Computed values

* VTaO<sub>4</sub> (I4<sub>1</sub>md, No. 109), +1% biaxial strain in the (001) plane: PBEsol average volume per atom 11.0 Å^3/atom
* rhombohedral BaTiO3 (R3m): LDA ΔE relative to P4mm -0.53 meV per atom
* Ag<sub>5</sub>FCl<sub>4</sub> (I4/mmm, No. 139): GFN1-xTB (tight binding) average volume per atom 21.9 Å^3/atom
* HgZnSeTe (R3m, No. 160), +2.4% biaxial strain in the (0001) plane, other dimensions held: Stillinger-Weber (force field) total energy per atom referenced to zero strain 11.87 meV per atom, mean biaxial stress (tension positive) 2.734 GPa